{"compound": "(100)-oriented Si0.5Ge0.5 in the 2×1 dimer reconstruction with one chemisorbed H at every dimer atom", "system": "Mo atom (in Cl2HMoO; bonded to O, H and 2 Cl, and to Ge of the surface) of reacted MoO2Cl2 (split into Cl2HMoO (with H from the slab, on Ge) and O (on Si)), coverage 0.82 per nm²", "method": "HSE06 ΔSCF on r2SCAN+rVV10 geometries", "remark": "not checked against measurements; one random arrangement of the alloy; other products may be lower; less sure, as electrons probably drifted into a level that the hole pulls down; less sure for a transition metal in a compound", "E_B(Mo 3d5/2) − E_B(Mo 3d5/2, Mo bonded to 2 O and 2 Cl in MoO2Cl2 gas) [eV]": -4.62}
{"compound": "a-InGaO (In:Ga = 2:1)", "system": "O atom (bonded to 2 In and 2 Ga at 1.91 to 2.19 Å), defect-free, quenched sample 1", "method": "r2SCAN with semicore states", "remark": "such values missed their lab check; a learned potential made the glass", "C_Q(¹⁷O) [MHz]": 3.29}
{"compound": "the gas-phase dissociation CHBr2⁺ → CBr2⁺ + H", "method": "ωB97M-V//ωB97X-D3(BJ)", "remark": "not checked against measurements", "E_diss at 0 K [eV]": 4.48}
{"compound": "organosilicate glass (SiCOH) with CH3/Si = 1 (Si22C22O33H66 model)", "system": "reaction Si-O + H2O → Si-OH + H-O of one molecule with one Si-O bond, at one 1.63 Å bond picked as typical, with the attacked Si bonded to 3 O and 1 C, and the leaving O to 2 Si at an angle of 148° to the bond", "method": "rev-vdW-DF2 on r2SCAN+rVV10 geometries", "remark": "the same calculation in r2SCAN+rVV10 missed its lab check on reaction energies; the glass is a bond-switching model", "overall reaction energy from the free gas molecule and guest-free glass to the product (negative if downhill) [eV]": 0.13}
{"compound": "SOCl2/Si(100)-(2×1)-H (one H bonded to each dimer atom)", "system": "coverage 0.85 per nm², reacted: split into SOCl (on Si) and Cl (on Si), 1 S-Cl bond opened", "method": "r2SCAN+rVV10", "remark": "not checked against measurements; other products may be lower", "reactive adsorption energy from the gas (negative if exothermic) [eV]": -1.83}
{"compound": "an extra In atom in amorphous Al3O3N", "system": "mean over cells' lowest sites", "method": "PBEsol on r2SCAN geometries", "remark": "not checked against measurements; a learned potential made the glass; charge or spin leaves the guest in some cells; this method may prefer other sites; inside a band", "transition level ε(+/0) measured from the VBM [eV]": 3.15}
{"compound": "thermal ALD Ru on Ru(10-15), pulse sequence Ru(EtCp)2 → NH3", "system": "doses: 10 Pa for 2 s then 100 Pa for 10 s, with 5 s purges", "method": "a mean-field microkinetic model on optB88-vdW//rev-vdW-DF2 (worse than guessing on published processes)", "remark": "this model missed its lab check; every site acts as a step edge in the model; the precursor already loosens a ligand as it lands; the model has no sink for the precursor's carbon, so any that stays limits growth; no growth of Ru; that may be false, as this functional puts deposition too far uphill", "net growth per cycle (GPC) of Ru at 100 °C [atoms/nm²]": 0.00}
{"compound": "the gas-phase reaction Al(C2H5)2(hfac) → AlH(C2H5)(hfac) + C2H4", "system": "hfac: hexafluoroacetylacetonate", "method": "r2SCAN-D4//PBE0-D3(BJ)", "remark": "the same calculation in ωB97M-V missed its lab check on main-group barriers", "Eyring activation enthalpy at 298 K (single step) [kJ mol⁻¹]": 197.2}
{"compound": "Sr3Al2Sn2", "space_group": "No. 71", "system": "r2SCAN structure, axes a < b < c", "method": "r2SCAN + spin-orbit coupling + Boltzmann transport with a constant mean free path", "remark": "not checked against measurements", "orbital magnetoresistance with the field perpendicular to the current (three-axis average, field × mean free path = 100 T nm) [%]": 0.64, "orbital magnetoresistance with the field perpendicular to the current (three-axis average, field × mean free path = 1000 T nm) [%]": 33, "orbital Δρ_∥/ρ_0 averaged over three axes at Bℓ = 100 T·nm [%]": 0.25, "orbital Δρ_∥/ρ_0 averaged over three axes at Bℓ = 1000 T·nm [%]": 9.8}
{"compound": "a-Si3N4 with 4.3 NH2/nm² and 4.3 NH/nm²", "system": "MoF6 adsorbed, 1.16 nm² cell", "method": "transition-state theory on r2SCAN+rVV10", "remark": "not checked against measurements; one patch of a glass that a learned potential made; the slab has a lower form", "Arrhenius parameter E_a of molecular desorption at 250 °C [eV]": 1.09, "log10 of the prefactor of molecular desorption in s⁻¹ at 250 °C": 17.6, "lg(k_des/s⁻¹), molecular desorption, T = 150 °C": 4.5, "lg(k_des/s⁻¹), molecular desorption, T = 250 °C": 7.0, "lg(k_des/s⁻¹), molecular desorption, T = 350 °C": 8.7, "lg(k_des/s⁻¹), molecular desorption, T = 450 °C": 9.9}
{"compound": "clean a-Al2O3 surface", "system": "reaction MoCl5 → MoCl4* + Cl* at a full inhibitor layer of (dimethylamino)trimethylsilane (bound by SiMe3(NMe2) → SiC4H12N* + CH3*; 0.9 per nm²), 1.11 nm² cell", "method": "optB88-vdW//r2SCAN+rVV10", "remark": "not checked against measurements; an unconfirmed saddle; one patch of a glass that a learned potential made", "apparent barrier (transition state vs. separated reactants) [eV]": -1.01, "ΔE‡ (from the adsorbed state) [eV]": 0.59}
{"compound": "RhAl (rhodium aluminide)", "space_group": "No. 221", "system": "random distribution of interstitial hydrogen, 11.8 per 100 lattice sites", "method": "DFT-PBEsol", "root mean square deviation (RMSD) of atomic positions from the lattice sites [Å]": 0.10, "largest principal strain against the perfect crystal at equal volume (in any cell, uncertain by up to 2 points) [%]": 2.6, "average CN (interstitial–Al)": 1.6, "average CN (interstitial–Rh)": 2}